Computed values

* TiSiC₂ in P6₃mc, (11-20) facet, 4.8 Å film: PW91 ionization energy 4.18 eV
* TaPtS₃Se in Pm, ultrathin sheet, 2 layers: r2SCAN meta-GGA density of states within about 0.2 eV of the Fermi level 0.589 states/eV per atom
* MgZn₂Te₃ in P3m1: SevenNet-0 (machine-learned potential) volume 31.1 Å³ per atom
* ordered Mg₀.₅Zn₀.₂₅Cd₀.₂₅WO₄ in C2: DFT (PBEsol) mean distance from Zn to its 6 nearest neighbours 2.124 Å, mean distance from Cd to its 6 nearest neighbours 2.233 Å